Within PBEsol on r²SCAN+rVV10 geometries, an unsupported 6-cation-layer (011) slab cleaved from ferroelectric o-HfO₂ (Pca21) (polar axis c, 1×2 cell, with 1 × (O²⁻ added on the positive face and O²⁻ taken off on the negative face) per 74 Å² cell) (remark: not checked against measurements) is found to have a γ_surf (mean of both faces) of 1.61 J/m2, an energy above the bulk monoclinic (P21/c) polymorph of 680.3 meV per cation, a relative energy of the parent bulk polymorph, referenced to bulk monoclinic P21/c of 60.0 meV per cation, an energy of the modified slab minus that of the bare slab, per pair of charges added to the faces of -2.168 eV and an E_vac(P+ face) − E_vac(P− face) of -0.60 eV.

The reaction H* + H* → H2(g) (recombinative desorption) at neighbouring atoms of two dimers in one row (Si-H and Si-H) on otherwise clean Si(001)-2×1, calculated in a cell of four dimers (1.18 nm² cell) was studied in rev-vdW-DF2//r²SCAN+rVV10 (remark: not checked against measurements; a bare dimer is flat rather than buckled in some state; a state with two lone dangling bonds may have a lower, spin-polarized form; includes a rearrangement after desorption), where its E_des of the gaseous product equals -0.43 eV.